DFT results

Within optB86b-vdW, Hf2NbN2 (R-3m) is found to have a calculated bandgap energy of 0.00 eV.

Within PBEsol, triclinic Mo2 Nb3 Ni3 Ru3 W1 (P-1) is found to have a calculated bandgap energy of 0.00 eV.